First-principles data

Q: What does CCSD(T)//ωB97X-D3(BJ) give for the gas-phase dissociative electron attachment e⁻ + tBuCl → CH3CClCH3⁻ + CH3 (parent molecule: tert-butyl chloride) (remark: not checked against measurements)?
A: The E$_{th}$ (thermochemical, 0 K) is 3.14 eV.

Q: What does PBE0-D3(BJ)//ωB97X-D3(BJ) give for the gas-phase dissociative ionization e⁻ + AlCl(OtBu) → AlCl⁺ + OtBu + 2 e⁻ (remark: not checked against measurements)?
A: The E$_{th}$ (thermochemical, 0 K) is 12.01 eV.